Computed values

formula; space group; system; method; remark; result
Ta4WMo; -; (110) film, about 9 Å thick, with Ti for the outermost W; DFT-r2SCAN; -; density of electronic states g(E) within roughly 0.2 eV on either side of the Fermi level 1.078 states/eV per atom
Zr₄AuIn₃; No. 123; Ta(Zr) (next to 8 In and 4 Zr), substitution level 1/16; DFT-PBEsol; -; density of electronic states g(E) within roughly 0.4 eV on either side of the Fermi level 0.662 states/eV per atom
CaPtAl; Pnma; (100) surface, 7.1 Å film; DFT-PBEsol; -; WF 4.23 eV
Mg4AlSn; P4/mmm; -; PET-MAD-S 1.6 (machine-learned potential); without LO-TO splitting; maximum zone-center phonon frequency (no LO-TO splitting) 269 cm^-1